Simulation summary

* removal of a neutral CO fragment from Mo(C6H6)(CO)2⁺ in vacuum to leave Mo(C6H6)(CO)⁺: ωB97M-V//ωB97X-D3(BJ) (remark: not checked against measurements; far from the other functionals) dissociation energy (T = 0 K) 1.53 eV
* anion fragmentation (Pb(OH)3⁻ → Pb(OH)2 + OH⁻, gas phase): ωB97M-V//ωB97X-D3(BJ) (remark: not checked against measurements) dissociation energy (T = 0 K) 2.86 eV